Computed values

We ran DFT (r2SCAN) on Cs₂KRhF₆ (Fm3̄m, cubic) (remark: without LO-TO splitting) and found that its top zone-centre optical mode is 536 cm-1.

We ran PET-OMat-S (machine-learned potential) on NaCl-type BaO (at 0.5 GPa) and found that its cell volume per atom is 21.9 Å3/atom.

We ran DFT (PBEsol) on BaSrLa₄Cd₂O₁₀ (I422, tetragonal) (remark: doubtful) and found that its orientationally averaged effective hole mass (harmonic average) is 1.182 m_0.

We ran SevenNet-l3i5 (machine-learned potential) on BaMoPO₆ (P312, trigonal) (remark: not the ground state) and found that its K0 is 108 GPa.

We ran HSE12s on InGa₂B₂Bi₅ (R3m, rhombohedral) (on the lattice of InGa2B2Sb5) and found that its density of states within about 0.2 eV of the Fermi energy is 0.114 states/eV per atom.

We ran PET-OMat-S (machine-learned potential) on Sn₃PbSi₂ (Imm2, orthorhombic) (+3.6% biaxial strain in the (100) plane) and found that its lowest optical-branch frequency at the BZ center (negative for an imaginary mode) is 37.07 cm-1.

When Zr₂Ti₂BiSb (I4mm, tetragonal) is calculated with hybrid DFT (HSE06), the K0 is 121 GPa.

We ran r²SCAN+rVV10 on delafossite PdCoO₂ and found that its density of states within about 0.2 eV of the Fermi energy is 0.123 states/eV per atom.

We ran DFT (r2SCAN) on Ba₂GaSbO₆ (Fm3̄m, cubic) (remark: doubtful) and found that its orientationally averaged effective hole mass (harmonic average) is 1.038 m_0.

We ran AM05 on Mg3HgSe2Te2 (P3m1) and found that its electron band mass is 0.11 m_0.

When ZnSnF₆ (Fm3̄m, cubic) is calculated with PBEsol+D3(BJ)-ATM, the static εr is 6.1.

We ran DFT (PBEsol) on SrCaAu₂P₂ (Imm2, orthorhombic) and found that its cell volume per atom is 21.4 Å3/atom.

When Lu₂Se₃ (C2/m, monoclinic) is calculated with PET-OMAD-S (machine-learned potential), the cell volume per atom is 26.2 Å3/atom.

When Ti₄Fe (I4/m, tetragonal) (+0.8% biaxial strain in the (001) plane) is calculated with DFT (r2SCAN), the cell volume per atom is 15.5 Å3/atom.

We ran hybrid DFT (HSE06) on BaCu2P4 (Fddd) and found that its calculated band gap is 0.67 eV.

When AuAg₂In (I4/mmm, tetragonal) is calculated with hybrid DFT (HSE06), the lowest optical-branch frequency at the BZ center (negative for an imaginary mode) is 71.41 cm-1.

When Cu₂POF₅ (Imm2, orthorhombic) is calculated with DFT (PBEsol), the lowest optical-branch frequency at the BZ center (negative for an imaginary mode) is -151.4 cm-1.

When TeO₂ (Fdd2, orthorhombic) (+4.5% shear strain between [100] and [010]) is calculated with hybrid DFT (HSE06), the calculated band gap is 4.39 eV. In experiments on unstrained TeO2 (α, P41212), the optical gap is 3.75 eV.

We ran PET-OMat-S (machine-learned potential) on AuAg₄ (I4/m, tetragonal) (at 2.5 GPa) and found that its cell volume per atom is 17.4 Å3/atom.

When CdSc2SeTe3 (P1) is calculated with DFT (r2SCAN), the lowest optical-branch frequency at the BZ center (negative for an imaginary mode) is 39.75 cm-1, the one-third of the trace of the high-frequency dielectric tensor is 6.407 and the directionally averaged long-wavelength refractive index is 2.531.

We ran hybrid DFT (HSE06) on La3Rh2In3 (P-62m) (on the lattice of Sc3Rh2In3) and found that its density of states within about 0.2 eV of the Fermi energy is 0.601 states/eV per atom.

We ran hybrid DFT (HSE06) on MgSe2 (R-3m) (+1.2% biaxial strain in the (0001) plane) and found that its calculated minimum direct band gap is 1.069 eV, its strain energy per atom is 2.047 meV per atom and its average in-plane normal stress (+ tensile, − compressive) is 1.081 GPa.

We ran r²SCANh on NaInTe₂ (I4̄2d, tetragonal) and found that its calculated band gap is 2.29 eV.

When KYRuH₆ (F4̄3m, cubic) is calculated with DFT-LDA, the calculated band gap is 2.18 eV.